Computed values

We ran PBEsol on HSE06 geometries on the Li_i–Y_Hf pair in monoclinic hafnia (charge -1, spin 1/2, about C1 symmetry, nucleus: Hf with 7 O at 2.06 to 2.27 Å and 1 Li at 2.44 Å, with the most spin) (remark: hardly checked against measurements for such a metal; this charge is never the stable one; the orbital term is left out, and may be large; the isotropic part lacks core polarization) and found that its ¹⁷⁷Hf isotropic hyperfine parameter a_iso is 10.6 MHz and its ¹⁷⁷Hf anisotropic hyperfine parameter b (A∥ = a + 2b) is 7.09 MHz.